Simulation summary

| compound | system | theory | remark | initial-state chemical shift of the In 1s binding energy from its mean in the defect-free film [eV] | ΔEB(In 1s, initial state) with respect to the same site in the defect-free cell [eV] |
|---|---|---|---|---|---|
| non-crystalline InGaZnO4 | In atom (bonded to 6 O; 3.94 Å from the defect) at an O vacancy holding one H (charge +1; as H on metal; the missing O was bonded to 2 In and 2 Zn; nearest metals Zn at 1.9 Å, In at 2.0 Å, In at 2.4 Å, Zn at 2.5 Å and Zn at 3.8 Å) | r2SCAN | not checked against measurements; a learned potential made the glass; without the cell's charged background, about 0.2 eV higher per unit of positive charge; with the core hole its sign may differ | 0.15 | 0.12 |
| amorphous InZnO_x (In/Zn = 5/1) | In atom (bonded to 5 O; 3.69 Å from the defect) at an O vacancy (charge +2; the missing O was bonded to 1 In and 2 Zn; nearest metals In at 2.4 Å, Zn at 2.4 Å, Zn at 2.7 Å, In at 3.6 Å and In at 3.7 Å) | r2SCAN | not checked against measurements; a learned potential made the glass; without the cell's charged background, about 0.2 eV higher per unit of positive charge; with the core hole its sign may differ | -0.15 | 0.06 |